{"compound": "Y3NbO7", "space_group": "No. 20", "method": "r2SCAN", "net moment [μB per atom]": 0.00}
{"compound": "NiV2O6", "space_group": "C2/m", "method": "r²SCAN+U", "remark": "the magnetic order is undecided", "net moment [μB per atom]": 0.00}
{"compound": "Cu3MgAs4O14", "space_group": "No. 1", "method": "r²SCAN+U", "remark": "the magnetic order is undecided", "net moment [μB per atom]": 0.05}
{"compound": "TlSnSe3", "space_group": "No. 2", "method": "r²SCAN+rVV10", "net moment [μB per atom]": 0.00}
{"compound": "AlTa2O6", "space_group": "No. 136", "method": "r2SCAN", "net moment [μB per atom]": 0.00}
{"compound": "LaCeN2", "space_group": "No. 166", "method": "r2SCAN", "remark": "the magnetic order is undecided", "net moment [μB per atom]": 0.00}
{"compound": "CaVO2", "space_group": "R-3m", "method": "r2SCAN", "net moment [μB per atom]": 0.00}
{"compound": "SrCaCu2O4", "space_group": "No. 123", "method": "r²SCAN+U", "net moment [μB per atom]": 0.00}
{"compound": "YCuS2", "space_group": "No. 62", "method": "r2SCAN", "net moment [μB per atom]": 0.00}
{"compound": "In2AlP3", "space_group": "I-4m2", "method": "r²SCAN+rVV10", "net moment [μB per atom]": 0.00}
{"compound": "PbGa2O4", "space_group": "No. 40", "method": "r²SCANh", "net moment [μB per atom]": 0.00}
{"compound": "Ba2CdGe3", "space_group": "C2/m", "method": "r2SCAN", "net moment [μB per atom]": 0.00}
{"compound": "Sr3SiO", "space_group": "Pnma", "method": "PBE0", "net moment [μB per atom]": 0.00}
{"compound": "KTi(HPO4)(PO4)", "space_group": "No. 7", "method": "r²SCAN+U", "net moment [μB per atom]": 0.00}
{"compound": "MgZrNb2O8", "space_group": "No. 3", "method": "r2SCAN", "net moment [μB per atom]": 0.00}
{"compound": "thortveitite-type In2Si2O7", "method": "r²SCANh", "net moment [μB per atom]": 0.00}
{"compound": "Li5Ag", "space_group": "C2/m", "method": "r2SCAN", "net moment [μB per atom]": 0.00}
{"compound": "CoCrO4", "space_group": "No. 63", "method": "r²SCAN+U", "net moment [μB per atom]": 0.00}
{"compound": "Ag6ZnSn", "space_group": "No. 25", "method": "r2SCAN", "net moment [μB per atom]": 0.00}
{"compound": "SnBi", "space_group": "No. 119", "method": "r²SCAN+rVV10", "net moment [μB per atom]": 0.00}
{"compound": "Sr2DyTaO6", "space_group": "P21/c", "method": "r²SCANh", "remark": "4f moments left out", "net moment [μB per atom]": 0.00}
{"compound": "Ga2PbTe", "space_group": "I-42d", "method": "HSE06+D3", "net moment [μB per atom]": 0.00}
{"compound": "Ag3PS4", "space_group": "Pmn21", "method": "r²SCAN+rVV10", "net moment [μB per atom]": 0.00}
{"compound": "ScZr7", "space_group": "No. 187", "method": "r2SCAN", "net moment [μB per atom]": 0.00}